DFT results

When a (11-20) slab of aluminum oxide in R-3 (film thickness 7.2 Å) is calculated with PBEsol, the calculated energy gap is 3.6 eV. As measured, bulk Al2O3 (phase not stated) has a band gap of 8.8 eV (approximate).
We ran HSE06+D3(BJ) on a (11-20) slab of RbKH2 in R-3m (film thickness 8.3 Å) and found that its calculated energy gap is 3.1 eV.
When a (100) slab of InGaAlAs3 in Imm2 (film thickness 4.1 Å) is calculated with PBEsol, the calculated energy gap is 1.4 eV.
When a (001) slab of rutile tungsten dioxide (film thickness 6.7 Å) is calculated with PBEsol, the calculated energy gap is 0.0 eV.
When a (11-20) slab of BAlNP in R3m (film thickness 4.7 Å) is calculated with WC, the calculated energy gap is 0.4 eV.
We ran PBE+D3(BJ) on the (100) surface of CsNa2BO3 in Pmmn (5.9 Å film) and found that its calculated energy gap is 1.6 eV.
When a slab model of the (11-20) surface of cadmium sulphide (ca. 8 Å thick) is calculated with HSE06@PBE, the calculated energy gap is 2.7 eV.
When the (11-20) surface of GaAl2P3 in P3m1 (7.7 Å film) is calculated with PBE, the calculated energy gap is 1.3 eV.